r2SCAN meta-GGA run on SrLaPt₂As₂ (P3̄m1) finished: compression modulus = 92 GPa
r2SCAN meta-GGA run on FeTi₆S₁₂ (C2/m) finished: compression modulus = 54 GPa
r2SCAN meta-GGA run on Mg₄Ni₂In₃ (C2/m) finished: compression modulus = 65 GPa
r2SCAN meta-GGA run on YZr₂ (Cmcm) finished: compression modulus = 66 GPa
r2SCAN+rVV10 run on Sc₅Bi₄Te (I4/m) finished: compression modulus = 67 GPa
r2SCAN meta-GGA run on Ti₄NiN₂ (Cmcm) finished: compression modulus = 217 GPa
r2SCAN meta-GGA run on Ni₆GaAs (P4/mmm) finished: compression modulus = 208 GPa
r2SCAN meta-GGA run on Sc₄As₃Te (P6₃/mmc) finished: compression modulus = 85 GPa
r2SCAN meta-GGA run on CaLa₅In₆ (Cmmm) finished: compression modulus = 49 GPa
r2SCAN+rVV10 run on C24H16Cl2CuN2O4 (P-1) finished: compression modulus = 18 GPa
r2SCAN meta-GGA run on Th2AlH4 (I4/mcm) finished: compression modulus = 101 GPa
r2SCAN meta-GGA run on tetragonal SnP finished: compression modulus = 66 GPa
r2SCAN meta-GGA run on Sr₂MgAu₄Ga₃ (P4̄m2) finished: compression modulus = 72 GPa
r2SCAN meta-GGA run on YCo3B2 (P6/mmm) finished: compression modulus = 206 GPa
r2SCAN meta-GGA run on Zr₂Pt₉Ga (P4/mmm) finished: compression modulus = 238 GPa
r2SCAN meta-GGA run on Co4PtAl5 (P4/mmm) finished: compression modulus = 184 GPa
r2SCAN meta-GGA run on YPt₂Si (Cmcm) finished: compression modulus = 166 GPa
r2SCAN meta-GGA run on HfZrCu (P4/mmm) finished: compression modulus = 121 GPa
r2SCAN meta-GGA run on Ca₃Mg₁₁ (Immm) finished: compression modulus = 31 GPa
r2SCAN meta-GGA run on Ca₂Pd₂Au₃ (C2/m) finished: compression modulus = 91 GPa
r2SCAN meta-GGA run on YMg3Rh4 (P4/mmm) finished: compression modulus = 123 GPa
r2SCAN+U run on CaLaMo2O8 (I-4) finished: compression modulus = 98 GPa
r2SCAN meta-GGA run on Hf₂ZrN (Pnna) finished: compression modulus = 147 GPa
r2SCAN meta-GGA run on Cd2ZnS3 (Imm2) finished: compression modulus = 66 GPa
r2SCAN meta-GGA run on RhPtZnGa (Pmmm) finished: compression modulus = 203 GPa
r2SCAN+rVV10 run on C₈H₁₆N₂O₃ (P1̄) finished: compression modulus = 16 GPa
r2SCAN meta-GGA run on La3Mg3Pd2Pt (P-62m) finished: compression modulus = 66 GPa
r2SCAN meta-GGA run on Mg₆InBi (P4/mmm) finished: compression modulus = 44 GPa
r2SCAN meta-GGA run on Mg₂ZrAl (P4/mmm) finished: compression modulus = 74 GPa
r2SCAN meta-GGA run on Bi2Mg4O9 (P-3c1) finished: compression modulus = 141 GPa
r2SCAN meta-GGA run on YMg5Au2 (Immm) finished: compression modulus = 61 GPa
r2SCAN meta-GGA run on Pd₅Pt₄Al₄ (I4/m) finished: compression modulus = 193 GPa